Simulation summary

According to N12, GePt4S4Se [#160] has a DOS near EF (about ±0.2 eV) of 0.497 states/eV per atom.
According to DFT-PBEsol, In2Ni5 [#66] (under biaxial strain of -1.5% in the (001) plane) has a DOS near EF (about ±0.4 eV) of 0.960 states/eV per atom, a strain energy of 4.778 meV atom⁻¹ and a ⟨σ∥⟩ (tension positive) of -4.045 GPa.
At the rSCAN level, CoGaGe [#129] (under biaxial strain of +1.2% in the (001) plane) shows a magnetization M of 0.22 μB per atom.
According to DFT-HSE06, Al5Zn [#51] (remark: doubtful: the k-mesh, or the interpolation on it, may be too coarse) has a DOS near EF (about ±0.4 eV) of 0.316 states/eV per atom.